CaMg14Hf [P-6m2], Sn substituting for Mg (next to 2 Ca and 10 Mg), 1 in 28 by PBEsol => ΔE_sub -0.96 eV